- the reaction MoI3* → MoI2* + I* on Mo/Si-terminated tetragonal MoSi2(110): optB88-vdW//rev-vdW-DF2 (remark: the same calculation in rev-vdW-DF2 missed its lab check; the saddle has no imaginary mode on a rigid slab) reaction barrier measured from the adsorbed reactant 0.57 eV
- the reaction CHCHCHCHCHO* → CHCHCHCHCO* + H* on Rh(111): r2SCAN+rVV10//rev-vdW-DF2 (remark: the same calculation in rev-vdW-DF2 missed its lab check; the slab's lower magnetic state isn't used) reaction barrier measured from the adsorbed reactant 0.35 eV
- dissociation of adsorbed CH3CCHCCH2 into adsorbed CH2CCHCCH2 and H on the Al/Rh-terminated RhAl(110) surface: RPBE//rev-vdW-DF2 reaction barrier measured from the adsorbed reactant 0.47 eV
- AlCl2F(ads) → AlClF(ads) + Cl(ads) on Al-terminated Al3Ta(110): rev-vdW-DF2 (remark: this method missed its lab check) reaction barrier measured from the adsorbed reactant 0.64 eV, saddle-point energy with respect to the gaseous reactant -1.75 eV
- elementary step SiCl3* + * → SiCl2* + Cl* on C54-TiSi2(111) with Si termination: RPBE//rev-vdW-DF2 reaction barrier measured from the adsorbed reactant 0.11 eV
- the reaction CCHCHCC* → CHCHCC* + C* on Al/Ir-terminated IrAl(110): rev-vdW-DF2 (remark: this method missed its lab check; the barrier may be too low, as DFT didn't follow the whole path) reaction barrier measured from the adsorbed reactant 1.87 eV
- C2H4(ads) → CH2CH(ads) + H(ads) on Si-terminated NbSi2(10-12): RPBE//rev-vdW-DF2 reaction barrier measured from the adsorbed reactant 0.91 eV, saddle-point energy with respect to the gaseous reactant 0.43 eV
- reaction MoCl* → Mo* + Cl* on Mo/N-terminated β-Mo2N(001): RPBE//rev-vdW-DF2 reaction barrier measured from the adsorbed reactant 0.82 eV
- the reaction Mo(CH2CHCH2)Cp(CO)* → Mo(CH2CHCH2)(CO)* + (Cp)* on Mo(110): r2SCAN+rVV10//rev-vdW-DF2 (remark: the same calculation in rev-vdW-DF2 missed its lab check; DFT didn't follow the whole path) reaction barrier measured from the adsorbed reactant 1.13 eV
- CH2CHC* dissociation to CHCHC* + H* at the (211) surface of iridium: optB88-vdW//rev-vdW-DF2 (remark: the same calculation in rev-vdW-DF2 missed its lab check) reaction barrier measured from the adsorbed reactant 0.27 eV
- O–H bond scission in adsorbed OH on Ru(10-15) with an O precoverage of 8.9 × 10^14 cm⁻², slab area 1.35 × 10⁻¹⁴ cm² per cell: RPBE//rev-vdW-DF2 (remark: the layer rearranges into a higher form than its reference, and a lower one may exist; the barrier may be too high, as the path starts above the reactants' lowest state; the search may have missed a lower arrangement of the layer) reaction barrier measured from the adsorbed reactant 1.44 eV, E_a of the reverse step, with the products adsorbed apart as the reference 0.51 eV
- reaction Ti(NH2)(Cp)* → TiCp(NH)* + H* on N/Ti-terminated TiN(100): optB88-vdW//rev-vdW-DF2 (remark: the same calculation in rev-vdW-DF2 missed its lab check) reaction barrier measured from the adsorbed reactant 1.12 eV
- reaction AlCl* → Al* + Cl* on Al-terminated θ-CuAl2(001): rev-vdW-DF2 (remark: this method missed its lab check) reaction barrier measured from the adsorbed reactant 0.14 eV, saddle-point energy with respect to the gaseous reactant -1.55 eV
- H transfer from adsorbed CH3OH to the Ni/Si-terminated NiSi(010) surface (unit cell with b < a < c) to give CH3O* and H*: rev-vdW-DF2 (remark: this method missed its lab check) reaction barrier measured from the adsorbed reactant 0.15 eV, saddle-point energy with respect to the gaseous reactant -0.71 eV
- reaction Co(Me-amd)2* → Co(CH3NC(CH2)NCH3)(Me-amd)* + H* on Si-terminated CoSi2(111), Me-amd: N,N'-dimethylacetamidinate: RPBE//rev-vdW-DF2 reaction barrier measured from the adsorbed reactant 1.05 eV, saddle-point energy with respect to the gaseous reactant -0.73 eV
- CH2NH2(ads) → CH2NH(ads) + H(ads) on Si-terminated NiSi2(111): rev-vdW-DF2 (remark: this method missed its lab check) reaction barrier measured from the adsorbed reactant 0.99 eV